Calculated properties

According to r2SCAN+SOC, AgF$_6$LiPb (space group P312) has an average volume per atom of 14.1 Å3/atom.
According to PET-OMat-S (machine-learned potential), As$_2$BaIr$_2$ (space group I4/mmm) has an incompressibility of 82 GPa.
At the GGA-PBEsol level, BaAg2HfSeS3 (space group P1) (remark: doubtful) shows an orientationally averaged electronic relative permittivity ε$_r$,∞ of 7.567 and a long-wavelength index of refraction (isotropic average) of 2.751.
According to TASK, SSe$_2$Sn$_4$Te (space group C2/m) has a calculated bandgap of 0.17 eV.
At the vdW-DF3-opt1 level, NaGeP (space group P3m1) shows a directionally averaged hole effective mass (harmonic mean) of 0.450 m_0.
At the PBEsol+D3(BJ) level, Cs$_3$RbTe$_2$ (space group P$\bar{4}$m2) shows an orientationally averaged electronic relative permittivity ε$_r$,∞ of 3.562, a long-wavelength index of refraction (isotropic average) of 1.887 and an extraordinary minus ordinary refractive index of 0.001.
According to DFT-LDA, CoNiO$_2$ (space group R$\bar{3}$m) (remark: without LO-TO splitting) has an ω$_{max}$(Γ) of 754 1/cm.
At the Stillinger-Weber (force field) level, Cd$_3$S$_5$SeZn$_3$ (space group P3m1) shows a lowest zone-centre optic mode frequency (negative when imaginary) of 42.48 1/cm.